DFT results

Q: What does r²SCAN+U shifted to the HSE06 gap give for CuCr2O4H (space group P-6m2)?
A: The long-wavelength index of refraction is 2.23, the electronic contribution to the dielectric constant is 4.95, the real refractive index (589 nm) is 2.32, the optical anisotropy Δn in the long-wavelength limit is 0.127, the birefringence at 589 nm is 0.165 and the Abbe value is 17.

Task: estimate the r²SCAN+rVV10 shifted to the HSE06 gap result for K2CdI2Br2 (space group Ama2, No. 40).
Answer: long-wavelength index of refraction 1.83, electronic contribution to the dielectric constant 3.35, real refractive index (589 nm) 1.88, optical anisotropy Δn in the long-wavelength limit 0.061, birefringence at 589 nm 0.074 and Abbe value 23

Task: estimate the r²SCAN+rVV10 shifted to the HSE06 gap result for PCl5 (space group C2/m).
Answer: long-wavelength index of refraction 1.90, electronic contribution to the dielectric constant 3.61, real refractive index (589 nm) 1.97, optical anisotropy Δn in the long-wavelength limit 0.098, birefringence at 589 nm 0.137 and Abbe value 15
When PCl5 (tetragonal, P4/n) is measured, the refractive index is 1.674 (single crystal, at 589 nm, in the basal plane).

Task: estimate the r²SCAN+rVV10 shifted to the HSE06 gap result for KSrTbBr6 (space group P-31c, No. 163).
Answer: long-wavelength index of refraction 1.73, electronic contribution to the dielectric constant 2.99, real refractive index (589 nm) 1.76, optical anisotropy Δn in the long-wavelength limit 0.014, birefringence at 589 nm 0.015 and Abbe value 32

Task: estimate the r²SCAN shifted to the HSE06 gap result for langasite-type CTAS.
Answer: long-wavelength index of refraction 1.73, electronic contribution to the dielectric constant 3.00, real refractive index (589 nm) 1.75, optical anisotropy Δn in the long-wavelength limit 0.024, birefringence at 589 nm 0.026 and Abbe value 55

Q: What does r²SCAN+rVV10 shifted to the HSE06 gap give for Ba2SiSe4 (space group P21/c, No. 14)?
A: The long-wavelength index of refraction is 2.33, the electronic contribution to the dielectric constant is 5.44, the real refractive index (589 nm) is 2.46, the optical anisotropy Δn in the long-wavelength limit is 0.027, the birefringence at 589 nm is 0.031 and the Abbe value is 14.

Task: estimate the r²SCAN+U shifted to the HSE06 gap result for olivine lithium iron phosphate.
Answer: long-wavelength index of refraction 1.71, electronic contribution to the dielectric constant 2.91, real refractive index (589 nm) 1.72, optical anisotropy Δn in the long-wavelength limit 0.014, birefringence at 589 nm 0.013 and Abbe value 57
Experimentally, it has a refractive index of 1.702 (triphylite, at 589 nm, greatest principal value) and a size of the birefringence of 0.008 (triphylite).

Q: What does r²SCAN+rVV10 shifted to the HSE06 gap give for Na2PbAt4 (space group Cmmm, No. 65)?
A: The long-wavelength index of refraction is 2.31, the electronic contribution to the dielectric constant is 5.36, the real refractive index (589 nm) is 2.50, the optical anisotropy Δn in the long-wavelength limit is 0.015, the birefringence at 589 nm is 0.029 and the Abbe value is 8.9.

Q: What does r²SCAN+rVV10 shifted to the HSE06 gap give for C12H13CsO9 (space group P-1, No. 2)?
A: The long-wavelength index of refraction is 1.65, the electronic contribution to the dielectric constant is 2.72, the real refractive index (589 nm) is 1.67, the optical anisotropy Δn in the long-wavelength limit is 0.050, the birefringence at 589 nm is 0.052 and the Abbe value is 53.

Task: estimate the r²SCAN+rVV10 shifted to the HSE06 gap result for C8H10I2 (space group C2/c, No. 15).
Answer: long-wavelength index of refraction 1.82, electronic contribution to the dielectric constant 3.31, real refractive index (589 nm) 1.86, optical anisotropy Δn in the long-wavelength limit 0.167, birefringence at 589 nm 0.193 and Abbe value 26

Q: What does r²SCAN+rVV10 shifted to the HSE06 gap give for C8H16N2O6Zn (space group P21/c, No. 14)?
A: The long-wavelength index of refraction is 1.63, the electronic contribution to the dielectric constant is 2.64, the real refractive index (589 nm) is 1.64, the optical anisotropy Δn in the long-wavelength limit is 0.075, the birefringence at 589 nm is 0.078 and the Abbe value is 65.

Q: What does r²SCAN shifted to the HSE06 gap + spin-orbit coupling give for Pb2CdO2I2 (space group C2/m, No. 12)?
A: The long-wavelength index of refraction is 2.43, the electronic contribution to the dielectric constant is 5.92, the real refractive index (589 nm) is 2.60, the optical anisotropy Δn in the long-wavelength limit is 0.168, the birefringence at 589 nm is 0.235 and the Abbe value is 10.

Q: What does r²SCAN shifted to the HSE06 gap + spin-orbit coupling give for Ba2CaPo3 (space group P-3m1)?
A: The long-wavelength index of refraction is 2.65, the electronic contribution to the dielectric constant is 7.00, the real refractive index (589 nm) is 3.21, the optical anisotropy Δn in the long-wavelength limit is 0.015, the birefringence at 589 nm is 0.047 and the direct optical absorption onset E_onset at 1 μm⁻¹ is 1.83 eV.

Q: What does r²SCAN shifted to the HSE06 gap give for Pb2CuPuO8 (space group C2/m, No. 12)?
A: The long-wavelength index of refraction is 2.48, the electronic contribution to the dielectric constant is 6.16, the real refractive index (589 nm) is 2.97, the optical anisotropy Δn in the long-wavelength limit is 0.502, the birefringence at 589 nm is 1.173 and the direct optical absorption onset E_onset at 1 μm⁻¹ is 2.19 eV.

Task: estimate the r²SCAN shifted to the HSE06 gap result for Sr2TbRuO6 (space group P21/c).
Answer: long-wavelength index of refraction 2.21, electronic contribution to the dielectric constant 4.88, real refractive index (589 nm) 2.34, optical anisotropy Δn in the long-wavelength limit 0.021, birefringence at 589 nm 0.046 and direct optical absorption onset E_onset at 1 μm⁻¹ 2.92 eV

Task: estimate the r²SCAN+U shifted to the HSE06 gap result for MgCrF5 (space group C2/c, No. 15).
Answer: long-wavelength index of refraction 1.48, electronic contribution to the dielectric constant 2.18, real refractive index (589 nm) 1.49, optical anisotropy Δn in the long-wavelength limit 0.031, birefringence at 589 nm 0.032 and Abbe value 69

Task: estimate the r²SCAN shifted to the HSE06 gap result for CaMgSi (space group P21/m).
Answer: long-wavelength index of refraction 3.99, electronic contribution to the dielectric constant 15.9, real refractive index (589 nm) 5.42, optical anisotropy Δn in the long-wavelength limit 0.191, birefringence at 589 nm 0.966 and direct optical absorption onset E_onset at 1 μm⁻¹ 1.05 eV

Q: What does r²SCAN shifted to the HSE06 gap give for RbBiBe2F8 (space group R32, No. 155)?
A: The long-wavelength index of refraction is 1.49, the electronic contribution to the dielectric constant is 2.23, the real refractive index (589 nm) is 1.51, the optical anisotropy Δn in the long-wavelength limit is 0.012, the birefringence at 589 nm is 0.012 and the Abbe value is 58.

Task: estimate the r²SCAN shifted to the HSE06 gap result for lanthanum indate (space group P63cm, No. 185).
Answer: long-wavelength index of refraction 1.98, electronic contribution to the dielectric constant 3.93, real refractive index (589 nm) 2.03, optical anisotropy Δn in the long-wavelength limit 0.011, birefringence at 589 nm 0.011 and Abbe value 27

Q: What does r²SCAN shifted to the HSE06 gap give for TlGaCr2O8 (space group P-3m1)?
A: The long-wavelength index of refraction is 2.09, the electronic contribution to the dielectric constant is 4.36, the real refractive index (589 nm) is 2.18, the optical anisotropy Δn in the long-wavelength limit is 0.007, the birefringence at 589 nm is 0.002 and the Abbe value is 15.

Task: estimate the r²SCAN shifted to the HSE06 gap result for SrLa2SnO6 (space group R3, No. 146).
Answer: long-wavelength index of refraction 1.95, electronic contribution to the dielectric constant 3.79, real refractive index (589 nm) 1.98, optical anisotropy Δn in the long-wavelength limit 0.051, birefringence at 589 nm 0.053 and Abbe value 38

Q: What does r²SCAN shifted to the HSE06 gap give for KGa(SeO4)2 (space group C2/m, No. 12)?
A: The long-wavelength index of refraction is 1.68, the electronic contribution to the dielectric constant is 2.84, the real refractive index (589 nm) is 1.70, the optical anisotropy Δn in the long-wavelength limit is 0.037, the birefringence at 589 nm is 0.038 and the Abbe value is 50.

Q: What does r²SCAN+rVV10 shifted to the HSE06 gap give for C24H16Cl4Cu2FeN8 (space group P-1, No. 2)?
A: The long-wavelength index of refraction is 1.89, the electronic contribution to the dielectric constant is 3.58, the real refractive index (589 nm) is 1.97, the optical anisotropy Δn in the long-wavelength limit is 0.308, the birefringence at 589 nm is 0.339 and the Abbe value is 15.

Task: estimate the r²SCAN+rVV10 shifted to the HSE06 gap result for AcPtBr (space group P-3m1).
Answer: long-wavelength index of refraction 3.50, electronic contribution to the dielectric constant 12.3, real refractive index (589 nm) 3.47, optical anisotropy Δn in the long-wavelength limit 1.204, birefringence at 589 nm 1.282 and direct optical absorption onset E_onset at 1 μm⁻¹ 1.37 eV